First-principles data

According to DFT (PBE), Zr7NbN8 in C2/m (at the lattice parameters of Ti7NbN8) has a D(E) averaged from about 0.4 eV below to about 0.4 eV above E_F of 0.276 states/eV per atom.